Computed values

We ran r2SCAN+U on MnTi$_3$O$_8$ [#186] and found that its stiffness matrix element C$_{11}$ is 316 GPa, its stiffness matrix element C$_{12}$ is 108 GPa, its stiffness matrix element C$_{13}$ is 84.1 GPa, its stiffness matrix element C$_{33}$ is 201 GPa and its stiffness matrix element C$_{44}$ is 59.7 GPa.

We ran r2SCAN on Sc$_3$GaS$_2$ [#71] and found that its Sc 3d PDOS at E$_F$ (states/eV/Sc atom) is 0.29, its Ga 4s PDOS at E$_F$ (states/eV/Ga atom) is 0.002, its Ga 4p PDOS at E$_F$ (states/eV/Ga atom) is 0.18 and its S 3p PDOS at E$_F$ (states/eV/S atom) is 0.029.

We ran r2SCAN+rVV10 shifted to the HSE06 gap on Fr$_2$NaGdI$_6$ [#225] and found that its lowest photon energy with direct absorption coefficient α$_{dir}$ ≥ 10 μm⁻¹ is 5.01 eV, its α$_{dir}$(589 nm) is 0.00 per μm and its photovoltaic efficiency limit of a 0.5 μm film from direct optical transitions is 0.0 %.

When La$_2$Pd$_2$Sb [#127] is calculated with r2SCAN, the reflectivity at 450 nm is 43 %, the reflectivity at 550 nm is 43 %, the reflectivity at 633 nm is 50 % and the reflectivity at 650 nm is 50 %.

We ran r2SCAN on Sr$_2$NiRhGa$_4$ [#38] and found that its ε$_2$ at 3 eV excluding the intraband (Drude) term is 7.8 and its ε$_2$ at 5 eV excluding the intraband (Drude) term is 5.3.

When BaPb$_2$SnBr$_8$ [#10] is calculated with r2SCAN shifted to the HSE06 gap with spin–orbit coupling, the calculated optical absorption onset relative to E$_g$ is 0.29 eV, the lowest photon energy with direct absorption coefficient α$_{dir}$ ≥ 10 μm⁻¹ is 3.22 eV, the α$_{dir}$(589 nm) is 0.00 per μm and the photovoltaic efficiency limit of a 0.5 μm film from direct optical transitions is 7.4 %.

When BaNiSn$_3$ [#107] is calculated with r2SCAN, the ε$_2$ at 3 eV excluding the intraband (Drude) term is 13 and the ε$_2$ at 5 eV excluding the intraband (Drude) term is 6.4.

We ran r2SCAN on Co4Ir3 [Immm] and found that its 3d orbital population per Co atom (occupied states) is 7.7, its barycentre of the filled part of the Co 3d band referenced to the Fermi energy is -2.92 eV, its 5d orbital population per Ir atom (occupied states) is 8.0 and its barycentre of the filled part of the Ir 5d band referenced to the Fermi energy is -3.58 eV.